Computed values

## In₂SiO₅ [Cmcm]
DFT (LDA) results
remark: doubtful: it includes the strain energy of another functional's geometry
E_f: -2.3 eV per atom

## K₂SO₃ [P3̄m1]
DFT-PBEsol results
E_f: -1.8 eV per atom
lab value: formation enthalpy = -267.7 kcal/mol (291 K)

## Hg₂PdRb₂Cl₈ [C2/m]
r2SCAN+D3(BJ)-ATM results
E_f: -1.3 eV per atom

## YScAu [I4mm]
SevenNet-l3i5 (machine-learned potential) results
E_f: -0.6 eV per atom

## BaRh2B2 [I4/mmm]
OFR2 results
remark: doubtful: it includes the strain energy of another functional's geometry
E_f: -0.6 eV per atom

## RuSi₂Al₆ [P6̄2m]
DFT-PBEsol results
E_f: -0.2 eV per atom

## CaYPt2 [P4/mmm]
DFT (LDA) results
remark: doubtful: it includes the strain energy of another functional's geometry
E_f: -1.1 eV per atom

## BiCoSe [Pmn2₁]
mBEEF results
E_f: -0.2 eV per atom

## IrNi2GaB [P4/mmm]
DFT-r2SCAN results
E_f: -0.2 eV per atom

## Sn₅GeAs₆ [Cm]
BEEF-vdW results
E_f: 0.0 eV per atom

## ICl [P2₁/c]
HSE06+D3(BJ) results
E_f: -0.5 eV per atom
lab value: formation enthalpy = -8.44 kcal/mol (α, 298 K)

## ordered LaCN₂I₀.₅Br₀.₅ [Pm]
DFT-PBEsol results
E_f: -1.1 eV per atom

## LiNbO3-type MgSiO₃
DFT-r2SCAN results
E_f: -2.9 eV per atom
lab value: MgSiO3 (I): formation enthalpy = -1548.9 kJ/mol (298.15 K, HF solution calorimetry)

## MoTa₃Si₂ [Fmm2]
DFT-HSE06 results
E_f: -0.6 eV per atom

## SnBaSeO₆ [P312]
r2SCAN+D3(BJ) results
E_f: -1.7 eV per atom

## ZnBeSe₂ [R3̄m]
r2SCAN+D3(BJ) results
E_f: -0.4 eV per atom

## Rb2ZrBr6 [Fm-3m]
DFT-HSE06 results
E_f: -1.9 eV per atom

## GaPdCaSr [Amm2]
AM05 results
E_f: -0.5 eV per atom

## W2Nb2GeSi7 [P4mm]
SOGGA11 results
E_f: -0.2 eV per atom

## Ga₃Pd₂La [P6/mmm]
DFT-PBEsol results
E_f: -0.8 eV per atom

## NbWTiC₃ [P3m1]
r2SCAN+rVV10 results
E_f: -0.6 eV per atom

## Ga₂InGe [R3̄m]
DFT-r2SCAN results
E_f: 0.2 eV per atom

## ordered Ba₀.₅Ca₀.₅CO₃ [P2₁/m]
MACE-MPA-0+D3(BJ) (machine-learned potential) results
E_f: -2.5 eV per atom

## Hf4Se4TeS3 [P3m1]
DFT (LDA) results
remark: doubtful: it includes the strain energy of another functional's geometry
E_f: -1.4 eV per atom

## MgPdGa [P-6m2]
DFT-PBEsol results
E_f: -0.6 eV per atom

## Zr₂Ta₄C₃ [P31m]
AM05 results
E_f: -0.6 eV per atom

## ordered Zr₀.₅Ti₀.₅Si [P2₁/m]
r2SCAN+rVV10 results
E_f: -0.9 eV per atom

## ordered W₀.₇₅Mo₀.₂₅C [Amm2]
DFT (LDA) results
E_f: -0.2 eV per atom

## SnSrSe₂ [Cm]
DFT-HSE06 results
E_f: -1.3 eV per atom

## Ru₃FeSi₄ [Im3̄m]
RPA@r2SCAN results
E_f: -0.5 eV per atom

## TaWTe₄ [R3m]
DFT-r2SCAN results
remark: doubtful: it includes the strain energy of another functional's geometry
E_f: -0.2 eV per atom

## MgO2 [Pa-3]
DFT-HSE06 results
remark: doubtful: it includes the strain energy of another functional's geometry
E_f: -1.8 eV per atom
lab value: formation enthalpy = -2.152 eV/atom (298 K)